- bare tungsten(110), reaction [C3H4F3S]* + MoCl5 → Cl* + [C3H4F3S]MoCl4 at a full inhibitor layer of CF3C2H4SH (bound by CF3C2H4SH → C3H4SF3* + ½ H2; 6.1 per nm²), 1.48 nm² periodic slab, gas held at 10 Pa: transition-state theory on optB88-vdW//r²SCAN+rVV10 (remark: not checked against measurements; from a constrained structure, not a true saddle; the final products' energy is unknown; the top may be a constrained point on the way into the layer; with estimated vibrations) log10 of the net rate per site in s⁻¹, ignoring competing reactions (250 °C) -58.1, log10 of the net rate per site in s⁻¹, ignoring competing reactions (400 °C) -45.5, log10 of the net rate per site in s⁻¹, ignoring competing reactions (550 °C) -37.4
- amorphous Ta2O5 (4.7 OH per nm²) with Mo(NtBu)2(NMe2)2 chemisorbed at a surface O-H site as O-Mo(NtBu)2(NMe2)* after loss of one dimethylamine molecule, reaction Mo(NtBu)2(NMe2)* + H2 → MoH(NtBu)2* + HNMe2, 1.27 nm² periodic slab, gas held at 10 Pa: transition-state theory on r²SCAN+rVV10 (remark: not checked against measurements; one patch of a glass that a learned potential made; the reference surface relaxed to a lower form; the slab has a lower form) log10 of the net rate per site in s⁻¹, ignoring competing reactions (150 °C) -10.7, log10 of the net rate per site in s⁻¹, ignoring competing reactions (250 °C) -8.2, log10 of the net rate per site in s⁻¹, ignoring competing reactions (350 °C) -6.5, log10 of the net rate per site in s⁻¹, ignoring competing reactions (450 °C) -5.3
- bare copper(111), reaction [C6H6N]* + NiCp2 → C5H5* + [C6H6N]Ni(C5H5) (NiCp2 = bis(cyclopentadienyl)nickel) at a full inhibitor layer of aniline (bound by aniline → C6H6N* + ½ H2; 5.4 per nm²), less one molecule per cell,, 1.48 nm² periodic slab, gas held at 10 Pa: transition-state theory on r²SCAN+rVV10 (remark: not checked against measurements; a higher saddle may lie on the way; a lower path may exist; an inhibitor lifts off the surface, over an unknown barrier; from a constrained structure, not a true saddle; with estimated vibrations) log10 of the net rate per site in s⁻¹, ignoring competing reactions (150 °C) -31.1, log10 of the net rate per site in s⁻¹, ignoring competing reactions (250 °C) -25.1, log10 of the net rate per site in s⁻¹, ignoring competing reactions (350 °C) -21.0
- hydroxylated monoclinic ZrO2(-111), with 4.5 bridging OH per nm², carrying the product of O-H* + RuCpEt(CO)2 → O-RuEt(CO)2* + CpH, reaction RuEt(CO)2* + H2 → RuH(CO)2* + C2H6, 1.33 nm² periodic slab, gas held at 10 Pa: transition-state theory on rev-vdW-DF2//r²SCAN+rVV10 (remark: not checked against measurements; a higher saddle may lie on the way; the reference surface relaxed to a lower form) log10 of the net rate per site in s⁻¹, ignoring competing reactions (150 °C) -6.0, log10 of the net rate per site in s⁻¹, ignoring competing reactions (250 °C) -4.5, log10 of the net rate per site in s⁻¹, ignoring competing reactions (350 °C) -3.4, log10 of the net rate per site in s⁻¹, ignoring competing reactions (450 °C) -2.7
- amorphous TiO2 film surface with an areal OH density of 4.1/nm², reaction O-H* + Ru(EtCp)(dmpd) → O-Ru(dmpd)* + EtCpH (Ru(EtCp)(dmpd) = (2,4-dimethylpentadienyl)(ethylcyclopentadienyl)ruthenium), 1.46 nm² periodic slab, gas held at 10 Pa: transition-state theory on optB88-vdW//r²SCAN+rVV10 (remark: r2SCAN+rVV10 missed its lab check on sticking probabilities; one patch of a glass that a learned potential made) log10 of the net rate per site in s⁻¹, ignoring competing reactions (150 °C) -10.2, log10 of the net rate per site in s⁻¹, ignoring competing reactions (250 °C) -5.0, log10 of the net rate per site in s⁻¹, ignoring competing reactions (350 °C) -2.7, log10 of the net rate per site in s⁻¹, ignoring competing reactions (450 °C) -2.0
- pristine (100) surface of TiN, reaction C8H10N* + H2 → PhNMe2 + H* at a full inhibitor layer of N,N-dimethylaniline (bound by PhNMe2 → C8H10N* + ½ H2; 2.2 per nm²), 1.78 nm² periodic slab, gas held at 10 Pa: transition-state theory on optB88-vdW//r²SCAN+rVV10 (remark: r2SCAN+rVV10 missed its lab check on layers' densities and losses) log10 of the net rate per site in s⁻¹, ignoring competing reactions (150 °C) -8.4, log10 of the net rate per site in s⁻¹, ignoring competing reactions (250 °C) -5.2, log10 of the net rate per site in s⁻¹, ignoring competing reactions (350 °C) -3.5, log10 of the net rate per site in s⁻¹, ignoring competing reactions (450 °C) -2.7
- amorphous HfO2 film surface with an areal OH density of 6.7/nm², reaction O-[C3H9Si]* + GaMe3 → O-GaMe2* + [C3H9Si]Me (GaMe3 = trimethylgallium) at a full inhibitor layer of (dimethylamino)trimethylsilane (bound by SiMe3(NMe2) + H* → SiC3H9* + C2H7N; 2.5 per nm²), less one molecule per cell,, 1.19 nm² periodic slab, gas held at 10 Pa: transition-state theory on r²SCAN+rVV10 (remark: not checked against measurements; one patch of a glass that a learned potential made; with estimated vibrations) log10 of the net rate per site in s⁻¹, ignoring competing reactions (150 °C) -17.3, log10 of the net rate per site in s⁻¹, ignoring competing reactions (250 °C) -14.5, log10 of the net rate per site in s⁻¹, ignoring competing reactions (350 °C) -12.5
- amorphous Si3N4 with 4.3 NH2 and 4.3 NH per 100 Å² of surface, reaction N-H* + Hf(NMe2)4 → N-Hf(NMe2)3* + HNMe2 (Hf(NMe2)4 = tetrakis(dimethylamido)hafnium) at a full inhibitor layer of (3-aminopropyl)triethoxysilane (bound by APTES → SiC9H22NO3* + H*; 1.7 per nm²), less one molecule per cell,, 1.16 nm² periodic slab, gas held at 10 Pa: transition-state theory on HSE06-D3(BJ)//r²SCAN+rVV10 (remark: not checked against measurements; its edge-sharing tetrahedra may be unusually reactive; one patch of a glass that a learned potential made; the slab has a lower form; with estimated vibrations) log10 of the net rate per site in s⁻¹, ignoring competing reactions (150 °C) 0.3, log10 of the net rate per site in s⁻¹, ignoring competing reactions (250 °C) -1.3, log10 of the net rate per site in s⁻¹, ignoring competing reactions (350 °C) -2.4
- amorphous SiO2 with 4.1 OH per nm², reaction [C4H12NSi]* + RuCpEt(CO)2 → [C4H12NSi]Ru(C5H5)Et(CO)* + CO (RuCpEt(CO)2 = dicarbonyl(cyclopentadienyl)(ethyl)ruthenium) at a full inhibitor layer of bis(dimethylamino)dimethylsilane (bound by SiMe2(NMe2)2 + H* → SiC4H12N* + C2H7N; 2.1 per nm²), 1.45 nm² cell, gas at 10 Pa: transition-state theory on ωB97M-V//r²SCAN+rVV10 (remark: not checked against measurements; from a constrained structure, not a true saddle; one patch of a glass that a learned potential made; the slab has a lower form; with estimated vibrations) log10 of the net rate per site in s⁻¹, ignoring competing reactions (150 °C) -21.3, log10 of the net rate per site in s⁻¹, ignoring competing reactions (250 °C) -17.5, log10 of the net rate per site in s⁻¹, ignoring competing reactions (350 °C) -14.8
- clean C54-TiSi2(001), reaction Hf(NMe2)4 → Hf(NMe2)3* + NMe2* (Hf(NMe2)4 = tetrakis(dimethylamido)hafnium) at a full inhibitor layer of (dimethylamino)trimethylsilane (bound by SiMe3(NMe2) → SiC3H9* + C2H6N*; 1.3 per nm²), less one molecule per cell,, 1.57 nm² periodic slab, gas held at 10 Pa: transition-state theory on optB88-vdW//r²SCAN+rVV10 (remark: not checked against measurements; the product can fall back, so it assumes a further step that takes 1 s; the slab has a lower form; with estimated vibrations) log10 of the net rate per site in s⁻¹, ignoring competing reactions (150 °C) -2.2, log10 of the net rate per site in s⁻¹, ignoring competing reactions (250 °C) -1.5, log10 of the net rate per site in s⁻¹, ignoring competing reactions (350 °C) -1.1
- bare molybdenum(110), reaction MoO2Cl2 → MoO2Cl* + Cl* at a full inhibitor layer of pinacolborane (bound by HBpin → BC6H12O2* + ½ H2; 2.6 per nm²), less one molecule per cell,, 1.54 nm² periodic slab, gas held at 10 Pa: transition-state theory on optB88-vdW//r²SCAN+rVV10 (remark: not checked against measurements; the product can fall back, so it assumes a further step that takes 1 s; with estimated vibrations) log10 of the net rate per site in s⁻¹, ignoring competing reactions (250 °C) 0.1, log10 of the net rate per site in s⁻¹, ignoring competing reactions (400 °C) 0.1, log10 of the net rate per site in s⁻¹, ignoring competing reactions (550 °C) 0.1
- bare Ru(0001), reaction [C12H28NSi]* + Ru(EtCp)2 → EtCp* + [C12H28NSi]Ru(EtCp)* (Ru(EtCp)2 = bis(ethylcyclopentadienyl)ruthenium) at a full inhibitor layer of (dimethylamino)dimethyl(octyl)silane (bound by SiMe2(nOct)(NMe2) → SiC12H28N* + ½ H2; 1.9 per nm²), 1.57 nm² cell, gas at 10 Pa: transition-state theory on rev-vdW-DF2//r²SCAN+rVV10 (remark: not checked against measurements; from a constrained structure, not a true saddle; the final products' energy is unknown; with estimated vibrations) log10 of the net rate per site in s⁻¹, ignoring competing reactions (150 °C) -43.2, log10 of the net rate per site in s⁻¹, ignoring competing reactions (250 °C) -35.2, log10 of the net rate per site in s⁻¹, ignoring competing reactions (350 °C) -29.8